Computed values

NaTaN2 [R-3m, #166] by r2SCAN → ε_inf 7.75, frequency of the lowest Γ-point optical mode -57 cm⁻¹, maximum phonon frequency ω_max at Γ (with NAC) 679 cm⁻¹
Sr2YVO6 [P21/c] by r2SCAN → ε_inf 5.20, frequency of the lowest Γ-point optical mode 67 cm⁻¹, maximum phonon frequency ω_max at Γ (with NAC) 780 cm⁻¹, mean polar phonon frequency 130 cm⁻¹
Ba3In2N4 [C2/c, #15] by r2SCAN → ε_inf 7.05, frequency of the lowest Γ-point optical mode 49 cm⁻¹, maximum phonon frequency ω_max at Γ (with NAC) 560 cm⁻¹
SrCaIBr3 [P21] by r2SCAN → ε_inf 3.38, frequency of the lowest Γ-point optical mode 30 cm⁻¹, maximum phonon frequency ω_max at Γ (with NAC) 220 cm⁻¹, mean polar phonon frequency 71 cm⁻¹
Hg2Mo4Te3Se5 [Pm] by r2SCAN → ε_inf 14.03
Na2HfSe3 [C2/m] by r2SCAN → ε_inf 6.14
SrZrN2 [R-3m] by r2SCAN → ε_inf 9.07, lowest optic-mode frequency ω_opt,min 83 cm⁻¹, maximum phonon frequency ω_max at Γ (with NAC) 598 cm⁻¹, greatest of the three principal refractive indices 3.08, maximum principal-axis Born charge Z* for Zr 6.51 e
ThVN3 [R3c, #161] by r2SCAN → ε_inf 13.89, frequency of the lowest Γ-point optical mode 92 cm⁻¹, maximum phonon frequency ω_max at Γ (with NAC) 880 cm⁻¹